crystal	symmetry	case	theory	result
Sn<sub>2</sub>ZnO<sub>3</sub>	Pmn2<sub>1</sub>, #31	freestanding sheet, layer count 2	r2SCAN	electron effective mass 0.57 m_e
CrB-type ScSi	Cmcm	Bi substituting for Sc, 12.5% Bi	HSE06	density of states within about 0.4 eV of the Fermi level 0.374 states/eV per atom